Calculated properties

When the reaction SiHF2* → SiHF* + F* on Si-terminated NbSi2(10-12) is calculated with harmonic transition-state theory on optB88-vdW//rev-vdW-DF2 (remark: the same calculation in rev-vdW-DF2 missed its lab check on barriers), the 200 °C forward rate constant, log10(k/s⁻¹) is 8.3, the 300 °C forward rate constant, log10(k/s⁻¹) is 9.0 and the 400 °C forward rate constant, log10(k/s⁻¹) is 9.5.

We ran harmonic transition-state theory on optB88-vdW//rev-vdW-DF2 on the elementary step AlH(CH₂CHCH₂)* → AlH* + CH₂CHCH₂* on RhAl(110) with mixed Al/Rh termination (remark: the same calculation in rev-vdW-DF2 missed its lab check on barriers) and found that its 200 °C forward rate constant, log10(k/s⁻¹) is 1.7, its 300 °C forward rate constant, log10(k/s⁻¹) is 3.4, its 400 °C forward rate constant, log10(k/s⁻¹) is 4.6 and its log10(k_rev/s⁻¹) at 300 °C, per site at unit coverages is 4.3.

We ran harmonic transition-state theory on rev-vdW-DF2 on the reaction Mo(PhMe)2* → Mo(cyclo[C(CH2)CHCHCHCHCH])(PhMe)* + H* on Mo(110) (remark: this method missed its lab check on barriers) and found that its 200 °C forward rate constant, log10(k/s⁻¹) is 9.7, its 300 °C forward rate constant, log10(k/s⁻¹) is 10.3, its 400 °C forward rate constant, log10(k/s⁻¹) is 10.8, its log10(k_rev/s⁻¹) at 300 °C, per site at unit coverages is -21.1 and its log₁₀ of the surface reaction probability per collision from the gas phase at 300 °C is 0.0.

When the reaction CH2CHCCH2O* → CHCHCCH2O* + H* on Ru(10-15) is calculated with harmonic transition-state theory on RPBE//rev-vdW-DF2, the 200 °C forward rate constant, log10(k/s⁻¹) is 9.9, the 300 °C forward rate constant, log10(k/s⁻¹) is 10.5, the 400 °C forward rate constant, log10(k/s⁻¹) is 10.8 and the log10(k_rev/s⁻¹) at 300 °C, per site at unit coverages is 7.0.